formula	symmetry	system	method	result
MoNbAg2Al4	Pmm2	-0.8% biaxial strain in the (100) plane	PBEsol	longest Ag bond length in the first coordination shell 2.912 Å; strain component in the direction normal to (100) 1.012 %
Ag2CuSn	Pmm2	at p = 20 GPa	PBE	longest Ag bond length in the first coordination shell 2.876 Å; volume strain εV -14.19 %